Simulation summary

Within DFT-r2SCAN, Hf2Ru5ZnB2 [P4/mbm, no. 127] is found to have an electronic density of states at the Fermi level N(EF) of 0.69 per eV per atom.
Within DFT-r2SCAN, Ti6SnSb [Amm2, no. 38] is found to have an electronic density of states at the Fermi level N(EF) of 0.55 per eV per atom.
Ba2CaAlSi2 [Ibam] was studied in DFT-r2SCAN, where its electronic density of states at the Fermi level N(EF) equals 0.47 per eV per atom.
Sc3OsC4 [Immm] was studied in DFT-r2SCAN, where its electronic density of states at the Fermi level N(EF) equals 0.28 per eV per atom.
TaBe3 [R-3m, no. 166] was studied in DFT-r2SCAN, where its electronic density of states at the Fermi level N(EF) equals 0.25 per eV per atom.
ScCoIn2 [Cmcm] was studied in DFT-r2SCAN, where its electronic density of states at the Fermi level N(EF) equals 0.34 per eV per atom.
Within DFT-r2SCAN, LaZr2Zn [P4mm] is found to have an electronic density of states at the Fermi level N(EF) of 1.15 per eV per atom.
Pd12AlSn3 [P4/mmm, no. 123] was studied in DFT-r2SCAN, where its electronic density of states at the Fermi level N(EF) equals 0.53 per eV per atom.
TcRu3 [P63/mmc, no. 194] was studied in DFT-r2SCAN, where its electronic density of states at the Fermi level N(EF) equals 0.73 per eV per atom.
Within DFT-r2SCAN, Sm2Zn17 [P63/mmc] is found to have an electronic density of states at the Fermi level N(EF) of 0.23 per eV per atom.
La2IrCl [R-3m, no. 166] was studied in r2SCAN+rVV10, where its electronic density of states at the Fermi level N(EF) equals 0.33 per eV per atom.
Within DFT-r2SCAN, Ti4MoCo5 [P4/mmm, no. 123] is found to have an electronic density of states at the Fermi level N(EF) of 0.56 per eV per atom.
ScHf2Al9 [P4/mmm, no. 123] was studied in DFT-r2SCAN, where its electronic density of states at the Fermi level N(EF) equals 0.33 per eV per atom.
BaNi2P4 [Fddd] was studied in DFT-r2SCAN, where its electronic density of states at the Fermi level N(EF) equals 0.37 per eV per atom.
La6N5F [C2/m, no. 12] was studied in DFT-r2SCAN, where its electronic density of states at the Fermi level N(EF) equals 0.25 per eV per atom.
Nb2MoCo [P4/mmm] was studied in DFT-r2SCAN, where its electronic density of states at the Fermi level N(EF) equals 0.58 per eV per atom.
Within DFT-r2SCAN, Zr2Ti3Bi2 [C2/m] is found to have an electronic density of states at the Fermi level N(EF) of 0.45 per eV per atom.
Rh2ZrSn [Pmmn, no. 59] was studied in DFT-r2SCAN, where its electronic density of states at the Fermi level N(EF) equals 0.50 per eV per atom.
YRh6As4 [P-6m2, no. 187] was studied in DFT-r2SCAN, where its electronic density of states at the Fermi level N(EF) equals 0.49 per eV per atom.
HfZrZnAl [I-4m2] was studied in DFT-r2SCAN, where its electronic density of states at the Fermi level N(EF) equals 0.72 per eV per atom.
Cu8Zn [I4/mmm, no. 139] was studied in DFT-r2SCAN, where its electronic density of states at the Fermi level N(EF) equals 0.28 per eV per atom.
Within DFT-r2SCAN, CaPdAl5 [P4/mmm, no. 123] is found to have an electronic density of states at the Fermi level N(EF) of 0.26 per eV per atom.
Y12ZrIn3 [P4/mmm, no. 123] was studied in DFT-r2SCAN, where its electronic density of states at the Fermi level N(EF) equals 0.82 per eV per atom.
CaLaNi2Al4 [Amm2, no. 38] was studied in DFT-r2SCAN, where its electronic density of states at the Fermi level N(EF) equals 0.59 per eV per atom.